formula	space group	functional	remark	heat of formation [eV/atom]
FeMnB₂	Amm2	optB88-vdW	doubtful: it includes the strain energy of another functional's geometry	-0.43